compound	case	method	remark	result
silanol-terminated SiO₂ (α-cristobalite, (101) face) with 4.9 single ≡Si–OH sites per nm²	surface O atom (bonded to H and Si, and to V of the adsorbate; donating an H bond to O; 0.3 Å below the adsorbate-free surface's top heavy atom) beside intact adsorbed VOCl3, at a coverage of 0.61/nm²	r2SCAN ΔSCF on r2SCAN+rVV10 geometries	its lab check passed, but had no case like this	binding energy E_b of the oxygen 1s level with respect to the vacuum level of the surface without adsorbates (calibrated to one measured line) 538.95 eV; O 1s relative binding energy (substrate line set to zero) 0.98 eV; initial-state term of ΔE_B(O 1s) relative to the substrate line 1.05 eV; final-state contribution to the O 1s core-level shift relative to the substrate peak -0.07 eV
H/Ru(0001) (1 ML, fcc hollow)	O atom (bonded to N) of intact adsorbed NO, at a coverage of 0.99/nm²	PBEsol ΔSCF on r2SCAN+rVV10 geometries	a bond of the surface opens	binding energy E_b of the oxygen 1s level with respect to the Fermi energy after calibration to one experimental line 530.64 eV
InGaZnO₄ (amorphous, 6.9 surface OH per nm²)	surface O atom (bonded to Ga, and to W of the adsorbate; 0.6 Å below the adsorbate-free surface's top heavy atom) beside the adsorbed product of the step O-WF5* + H2O → O-WF4(OH)* + HF (earlier: WF6 binds at O-H and loses F as HF), at a coverage of 0.86/nm²	PBEsol ΔSCF on r2SCAN+rVV10 geometries	its lab check passed, but had no case like this; one small patch, and a learned potential made the glass; the surface is metastable, as it has a lower form; the product may have lower forms	binding energy E_b of the oxygen 1s level with respect to the vacuum level of the surface without adsorbates (calibrated to one measured line) 536.45 eV; O 1s relative binding energy (substrate line set to zero) 1.81 eV
HfO₂ (amorphous, 6.7 surface OH per nm²)	O atom (bonded to C, and to Hf of the surface) of intact adsorbed acetic acid, at a coverage of 0.84/nm²	PBEsol ΔSCF on r2SCAN+rVV10 geometries	its lab check passed, but had no case like this; one small patch, and a learned potential made the glass	binding energy E_b of the oxygen 1s level with respect to the vacuum level of the surface without adsorbates (calibrated to one measured line) 537.29 eV; O 1s relative binding energy (substrate line set to zero) 2.78 eV
monoclinic HfO2(001) between Ti3AlC(001) electrodes	O atom (bonded to 1 Ti at 1.90 Å and 2 Hf at 2.02 to 2.04 Å; 1.8 Å into the monoclinic HfO2(001) from the electrode's outer plane) in a stack	PBEsol ΔSCF on r2SCAN geometries	atoms' shifts narrowly missed their lab check; one small model of the interface; the stack's own moments are left out; the oxide's binding energies are probably too high	binding energy of the oxygen 1s core level from the Fermi energy, calibrated using one experimental line 531.11 eV
Ir(111) with a quarter monolayer of O adsorbed at fcc hollows in a (2×2) pattern	O atom (bonded to C, and to Ir of the surface) of intact adsorbed HCOOH, at a coverage of 0.98/nm²	r2SCAN ΔSCF on r2SCAN+rVV10 geometries	-	binding energy E_b of the oxygen 1s level with respect to the Fermi energy after calibration to one experimental line 532.15 eV
(0001)-oriented α-Al₂O₃ with its surface hydroxylated to 15.3 bridging OH per nm²	O atom (in C2H6AlO3; bonded to 2 O) of the adsorbed product of the step O-AlMe2* + O3 → O-AlMe(OOOMe)* (earlier: AlMe3 monomer binds at O-H and loses Me as CH4), at a coverage of 0.73/nm²	PBEsol ΔSCF on r2SCAN+rVV10 geometries	its lab check passed, but had no case like this; the product may have lower forms; less sure, as electrons probably drifted into a level that the hole pulls down	binding energy E_b of the oxygen 1s level with respect to the vacuum level of the surface without adsorbates (calibrated to one measured line) 538.56 eV; O 1s relative binding energy (substrate line set to zero) 4.21 eV
hydroxylated MgO(111) (13.1 bridging OH/nm²)	O atom (in CH3O3S; bonded to S, and to 3 Mg of the surface) of the adsorbed product of the step OH* + MeSO3H → O3SMe* + H2O, at a coverage of 1.09/nm²	HSE06 ΔSCF on r2SCAN+rVV10 geometries	its lab check passed, but had no case like this; the product may have lower forms	binding energy E_b of the oxygen 1s level with respect to the vacuum level of the surface without adsorbates (calibrated to one measured line) 535.42 eV; O 1s relative binding energy (substrate line set to zero) 3.33 eV
bare monoclinic ZrO2(-111)	O atom (in C5H7O2; bonded to C, and to Zr of the surface; one of 2 alike) of reacted acetylacetone (enol) (split into C5H7O2 (on Zr) and H (on O)), coverage 0.75 per nm²	r2SCAN ΔSCF on r2SCAN+rVV10 geometries	its lab check passed, but had no case like this; other products may be lower	binding energy E_b of the oxygen 1s level with respect to the vacuum level of the surface without adsorbates (calibrated to one measured line) 536.57 eV; O 1s relative binding energy (substrate line set to zero) 1.42 eV; initial-state term of ΔE_B(O 1s) relative to the substrate line 0.54 eV; final-state contribution to the O 1s core-level shift relative to the substrate peak 0.88 eV
OH-terminated bixbyite In₂O₃(111) with a bridging OH density of 3.4 nm⁻²	surface O atom (bonded to H and 3 In; 0.3 Å below the surface's top heavy atom; one of 3 alike)	HSE06 ΔSCF on r2SCAN+rVV10 geometries	-	vacuum-referenced O 1s core-level binding energy calibrated against one experimental peak 536.39 eV; O 1s relative binding energy (substrate line set to zero) 2.57 eV
bare β-Si₃N₄ (0001) surface	O atom (in C5H7O2; bonded to C, and to Si of the surface; accepting an H bond from N; one of 2 alike) of reacted acetylacetone (enol) (split into C5H7O2 (on N and Si) and H (on N)), at a coverage of 0.67/nm²	PBEsol ΔSCF on r2SCAN+rVV10 geometries	its lab check passed, but had no case like this; the surface is metastable, as it has a lower form; other products may be lower	binding energy E_b of the oxygen 1s level with respect to the vacuum level of the surface without adsorbates (calibrated to one measured line) 537.32 eV
m-HfO₂(010) with TiN(001) top and bottom electrodes and 7.5 additional O atoms per nm²	O atom (bonded to 4 Hf at 2.13 to 2.37 Å; 2.0 Å from the defect's centre; 4.5 Å into the monoclinic HfO2(010) from the electrode's outer plane) at an O vacancy (4.4 Å into the monoclinic HfO2(010) from the electrode's outer plane) in a stack	PBEsol ΔSCF on r2SCAN geometries	atoms' shifts narrowly missed their lab check; one small model of the interface; the oxide's binding energies are probably too high	binding energy of the oxygen 1s core level from the Fermi energy, calibrated using one experimental line 531.46 eV
clean AlN(101̄0)	O atom (bonded to H and C, and to Al of the surface) of intact adsorbed iPrOH, at a coverage of 1.08/nm²	r2SCAN ΔSCF on r2SCAN+rVV10 geometries	its lab check passed, but had no case like this; at best metastable, as a reacted form is lower	binding energy E_b of the oxygen 1s level with respect to the vacuum level of the surface without adsorbates (calibrated to one measured line) 539.48 eV
(111) surface of TiN with a full oxygen overlayer where the next nitrogen layer would lie and hydrogen on every third oxygen atom	O atom (in C4H8O; bonded to C, and to 3 Ti of the surface) of reacted butanal (turned into C4H9O2 (with OH from the slab, on Ti)), at a coverage of 1.08/nm²	PBEsol ΔSCF on r2SCAN+rVV10 geometries	its lab check passed, but had no case like this; an idealized termination; other products may be lower	binding energy E_b of the oxygen 1s level with respect to the Fermi energy after calibration to one experimental line 531.74 eV
Si(100)-(2×1) slab with one OH at the same end of every dimer in a row and one H at the opposite end	surface O atom (bonded to H and Si, and to Al of the adsorbate; donating an H bond to O; level with the adsorbate-free surface's top heavy atom) beside intact adsorbed AlMe3, at a coverage of 0.85/nm²	HSE06 ΔSCF on r2SCAN+rVV10 geometries	its lab check passed, but had no case like this; at best metastable, as a reacted form is lower	binding energy E_b of the oxygen 1s level with respect to the vacuum level of the surface without adsorbates (calibrated to one measured line) 537.32 eV